r2SCAN+rVV10 predicts that Sn6 cluster adsorbed on monolayer WS2 (most favorable lying-down configuration) (remark: the flat form isn't level) has a shortest Sn-Sn bond length in the cluster of 2.78 Å, a d_min to surface S of 2.91 Å, a net atomic charge summed over the cluster, Bader method of 0.47 e, a total Hirshfeld spin moment of the cluster of 0.0 μ_B and an energy to detach the cluster from the support with its shape held frozen (positive if bound) of 1.41 eV. DD-PBE0 on HSE06 geometries predicts that an In-on-Ga substitution adjacent to a Cd-on-Ga substitution in GaN (gallium mononitride) (charge 0, spin 1/2, about Cs symmetry, nucleus: In with 4 N at 2.10 to 2.11 Å, part of the defect, 5.15 Å from the atom with the most spin) has a C_Q(¹¹⁵In) of 49.2 MHz and a net unpaired spin inside the atomic Voronoi polyhedron of 0.002 electrons.